RhPd6Cu in P4/mmm by r²SCAN + SOC => orbital moment μ_L of Rh for spins parallel to the c axis 0.100 μB, orbital moment μ_L of Cu for spins parallel to the c axis 0.002 μB, μ_orb of Rh (spins ∥ a) 0.109 μB, μ_orb of Cu (spins ∥ a) 0.001 μB
AuSn/AlAs(001) by r²SCAN with HSE06 band edges (remark: this method failed its lab check) => n-type barrier height 0.91 eV, p-type barrier height 1.08 eV
Cd₀.₇₅Mn₀.₂₅Se in P6₃mc, random substitutional alloy by HSE => theoretical band gap E_g 1.95 eV
C₂H₆N₄O₄PRb in Fdd2, at 300 K by r²SCAN+rVV10 => phonon frequency below which 90% of the heat is carried for a grain size of 100 nm 131 cm-1